DFT results

Formula  Case  Method  Remark  ⁷¹Ga NMR quadrupolar coupling parameter C_Q [MHz]
amorphous InGaZnO4 of low density (5.53 g/cm³)  Ga atom (bonded to 5 O at 1.86 to 2.07 Å), defect-free, quenched sample 5  HSE06 on r²SCAN geometries  such values missed their lab check; a learned potential made the glass  -20.1